First-principles data

Crystal; Space group; Method; Unit cell dimension a [angstrom]; Lattice parameter c [angstrom]; Mass density [g/cm³]; Average nearest-neighbour interatomic distance [angstrom]; Shortest interatomic distance [angstrom]
Au-Cu compound AuCu3; R-3m; DFT-PBEsol; 2.697; 25.02; 12.25; 2.544; 2.493